Crystal & System & Method & Remark & Result \\
\hline
germanium-I & pair made of a Ge vacancy and substitutional In, at the measured lattice, charge -2, spin 1/2, about C2h symmetry, nucleus: Ge with 4 Ge at 2.45 to 2.48 Å, 4.16 Å from the atom with the most spin, mean of 4 alike & HSE06 & probably depends on the cell's size; sensitive to the k-mesh; the isotropic part lacks core polarization & isotropic ⁷³Ge hyperfine constant -2.13 MHz; uniaxial part (A∥ − A_iso)/2 of the Ge-73 hyperfine tensor -0.74 MHz \\
W substitution for Si at the (114)[11̄0] symmetric tilt GB in C11b-type MoSi₂ & most stable site, one solute atom per 0.81 nm² & r2SCAN & - & shortest W-Si distance from the solute 2.31 angstrom; shortest W-Mo distance from the solute 2.64 angstrom; W solute charge from Bader analysis -0.12 e; V_Vor(W solute) 13.8 Å3 \\